Task: estimate the PBEsol+DMFT result for VTaCSe₂ in P3m1 (under biaxial strain of -0.75% in the (112̄0) plane).
Answer: largest persistent d-electron local moment in the paramagnet 0.102 μ_B, largest unscreened (instantaneous) d-shell local moment 1.782 μ_B and m*/m_band 1.121

Task: estimate the DFT (PBEsol) result for LiTlS in P3m1.
Answer: bulk modulus B0 18 GPa

Q: What does optB86b-vdW give for HfSc2B6 in P6/mmm?
A: The calculated energy gap is 0.00 eV.

Task: estimate the hybrid DFT (HSE06) result for ZrRh₃B (zirconium rhodium boride) in Pm3̄m.
Answer: frequency of the lowest Γ-point optical mode (negative values denote imaginary frequencies) 128.1 1/cm

Task: estimate the GFN1-xTB (tight binding) result for η-Ti₃N₂ in R3̄m (P = 5 GPa) (remark: without LO-TO splitting).
Answer: top zone-centre optical mode 431 1/cm

Task: estimate the DFT (PBEsol) result for La₂FeAlO₆ (lanthanum iron aluminum oxide) in I4/m (under biaxial strain of -1.5% in the (001) plane) (remark: not the ground state; without LO-TO splitting).
Answer: top zone-centre optical mode 733 1/cm

Task: estimate the HISS result for Zn3CdAl2P2N8 in P1.
Answer: calculated min. direct gap 4.604 eV and directional harmonic mean hole mass ⟨1/mh*⟩⁻¹ 1.161 mₑ

Task: estimate the DFT (PBEsol) result for intermetallic MnFeNiGa in Imm2.
Answer: density of electronic states g(E) within roughly 0.4 eV on either side of the Fermi level 0.741 states/eV per atom, spin polarization near the Fermi level 55.05 %, highest Γ-point phonon frequency of the simulation cell 287.0 1/cm and largest local magnetic moment (spin contribution) 2.722 μ_B